Simulation summary

amorphous indium gallium zinc oxide with an atomic ratio of In:Ga:Zn = 3:2:1, Ga atom (neighbours O at 1.88, 1.88 and 1.92 Å; H at 1.66 Å; nearest metal In at 2.96 Å; 1.66 Å from the defect) at an O vacancy holding one H (charge 0; as H on metal; the missing O was bonded to 2 In, 1 Ga and 1 Zn; nearest metals Ga at 1.9 Å, In at 2.4 Å, Zn at 2.5 Å, In at 2.6 Å and In at 3.6 Å) by LAK on r²SCAN geometries (remark: not checked against measurements; a learned potential made the glass; it may ionize in a larger cell; the isotropic part lacks core polarization; this form is never the stable one in HSE06) => isotropic ⁶⁹Ga hyperfine coupling -112 MHz, principal ⁶⁹Ga hyperfine value (smallest in size) -73.0 MHz, principal ⁶⁹Ga hyperfine value (middle in size) -129 MHz, principal ⁶⁹Ga hyperfine value (largest in size) -134 MHz
NiAl(110) with 4.3 Cl per square nanometre adsorbed on its terrace, etch step *AlCl + *Cl → AlCl2(g) (the Al is an adatom, and takes Cl from the terrace), 0.92 nm² cell by r²SCAN+rVV10 => Bader charge of the reacting Al atom at the transition state 1.84 e, Bader charge of the reacting Cl atom at the transition state -0.77 e
methylated amorphous SiO$_{2}$ as a model for SiOCH, with 2.8 Si–CH$_{3}$ nm⁻² and 1.4 OH nm⁻², inhibitor layer of chlorotrimethylsilane (bound by SiMe3Cl + H* → SiC3H9* + HCl), 1.45 nm² cell by rev-vdW-DF2//r²SCAN+rVV10 (remark: r2SCAN+rVV10 missed its lab check on layers' densities and losses; another form might fill its gaps; one patch of a glass that a learned potential made; the slab may have a lower form; this layer may not form) => reaction energy per added molecule (from 0 to 0.7 per nm²) -0.29 eV, reaction energy per added molecule (from 0.7 to 1.4 per nm²) 0.97 eV
reaction Rh(C2H4)2(Cp)* → Rh(cyclo[CCHCHCHCH])(C2H4)2* + H* on Rh(111) precovered with 5.1 O per nm², 1.57 nm² cell by optB88-vdW//rev-vdW-DF2 (remark: the same calculation in rev-vdW-DF2 missed its lab check on clean surfaces' barriers) => activation barrier from the adsorbed reactant 0.52 eV, energy of the transition state less that on the clean surface, both relative to the gas -0.19 eV
a-InGaZnO$_{4}$ at a low density of 5.24 g/cm³, Ga atom (bonded to 4 O; 2.02 Å from the defect) at an O vacancy (charge +2; the missing O was bonded to 2 Ga and 1 Zn; nearest metals Ga at 1.8 Å, Ga at 2.0 Å, Zn at 2.3 Å, Zn at 3.0 Å and Zn at 3.7 Å) by HSE06 on r²SCAN geometries (remark: such values missed their lab check; a learned potential made the glass; includes a lasting rearrangement of the glass) => quadrupole coupling C_Q of ⁷¹Ga 24.0 MHz
β-Si$_{3}$N$_{4}$(0001) with OH at 6.0 × 10¹⁴ cm⁻² and NH at 6.0 × 10¹⁴ cm⁻², ordered monolayer of the silanetriol C8H20O3Si (O-H* + R-Si(OH)3 → O-Si(OH)2R* + H2O, R = octyl), 4 molecules per nm², 2 per cell by optB88-vdW on rev-vdW-DF2 geometries (remark: not checked against measurements; the silanes aren't cross-linked) => reaction energy per molecule (from the uncoated surface and the gas, negative if favourable) -1.31 eV
the aqueous cleavage of the Si-O bond of Si(OH)3-OPO(OH)2 (a cluster model of phosphosilicate glass) by H3PO4, 3 further explicit waters, etchant at 1 mol/L, an alternative to the lowest path found, associative path by PBE0-D3(BJ)/SMD//B3LYP-D4 (remark: this method missed its lab check) => Gibbs energy barrier at 25 °C (largest rise from the reactants or any minimum reached first) 43.8 kJ/mol
Se vacancy with added H near the interface of amorphous HfO2 on monolayer WSe2, 1.6 Å into the monolayer WSe2 from interface 1 by HSE06+D3(BJ) (remark: one site in one model) => net spin moment (charge state 0) 1 μB, length of the H atom's shortest bond, to W (charge state 0) 1.895 Å, intrinsic atomic orbital (IAO) charge of the H atom (charge state 0) -0.21 e, largest Hirshfeld spin of one atom, on W (charge state 0) 0.71 μB
reaction Ir(EtCp)(chd)* → Ir(cyclo[C(CHCH3)CHCHCHCH])(chd)* + H* on Ir(111), chd: 1,3-cyclohexadiene by r²SCAN+rVV10//rev-vdW-DF2 (remark: the same calculation in rev-vdW-DF2 missed its lab check) => activation barrier from the adsorbed reactant 0.62 eV, energy of the transition state relative to the gas-phase reactant -1.09 eV
substrate-free ZrO$_{2}$ film 4 cation layers thick, cut parallel to the (110) plane of the tetragonal P42/nmc crystal, indexed on a 3.6 × 3.6 × 5.2 Å cell, with 2 H2O taken up on each face per 26 Å² cell by r²SCAN+rVV10 (remark: not checked against measurements) => spacing between cation layers 1 and 2 (counted from the surface, mean of both faces) 2.542 Å, spacing between cation layers 2 and 3 (counted from the surface, mean of both faces) 2.536 Å
Ta$_{2}$AlC MAX phase [P6$_{3}$/mmc, hexagonal], averaged over orientations, single crystal with fully diffuse surfaces by r²SCAN + a Boltzmann size-effect model (remark: not checked against measurements; its bulk resistivity comes from a calculation that missed its lab check) => thin-film resistivity at 295 K (5 nm thick) 47.8 μΩ cm, thin-film resistivity at 295 K (10 nm thick) 36.0 μΩ cm, thin-film resistivity at 295 K (20 nm thick) 29.6 μΩ cm, thin-film resistivity at 295 K (50 nm thick) 25.8 μΩ cm
monoclinic Ga$_{2}$O$_{3}$, Mn$_{\mathrm{Ga}}$, charge 0, spin 2, on the Ga site with 6 O at a mean 2.00 Å, about C1 symmetry, nucleus: O with 3 Ga at 1.84 to 2.03 Å and 1 Mn at 2.21 Å, 2.21 Å from the atom with the most spin by r²SCAN on HSE06 geometries (remark: the sign means little, as η is near 1) => quadrupole coupling eQVzz/h of ¹⁷O 2.95 MHz
Ir on Ta's site in amorphous Ta36Si14N50, mean over sites by PBEsol on r²SCAN geometries (remark: not checked against measurements; a learned potential made the glass; some hops end in hardly any well; only 1 site gave a value; sites were chosen for an easy hop of the host's atom) => barrier to hop into a neighbouring Ta vacancy 1.81 eV
pair of neutral Ba and Hg atoms in vacuum, lowest electronic state found, spin-unrestricted by scalar-relativistic r²SCAN => expectation value of S² (0.9 Å apart) 2.01, expectation value of S² (1 Å apart) 2.02, expectation value of S² (1.1 Å apart) 2.02, expectation value of S² (1.2 Å apart) 2.02, expectation value of S² (1.3 Å apart) 2.02, expectation value of S² (1.4 Å apart) 2.02
HNMe2 adsorbed on TiN(111), with a full layer of NH in the places of the next N, coverage 1.08 per nm², intact by r²SCAN+rVV10 (remark: an idealized termination) => shortest nonbonded distance from adsorbate H to surface H 1.99 Å
near-interface oxygen vacancy in a-SiO$_{2}$/a-InGaZnO$_{4}$, 0.7 Å into the amorphous InGaZnO4 from interface 2 by HSE (remark: one site in one model; one charge is only metastable; the glass itself may hold the carrier; a lower structure may be missing; this method missed its lab check) => transition level above valence band of amorphous InGaZnO4 (+2/+1) 3.46 eV, transition level above valence band of amorphous InGaZnO4 (+2/0) 3.21 eV